First-principles data

## tetragonal Co$_4$Nb$_2$V$_5$Hf (space group I4/mmm, No. 139)
r2SCAN results
remark: doubtful
atomic volume: 14.1 A^3/atom

## δ-AuSn (space group P6_3/mmc), Re dopant on a Sn site, 1 of 16 replaced
v2-sregTM results
electronic density of states near the Fermi level (within about 0.4 eV): 0.417 states/eV per atom
degree of spin polarisation around E$_F$: -4.40 %
largest atomic spin magnetic moment: 2.158 Bohr magnetons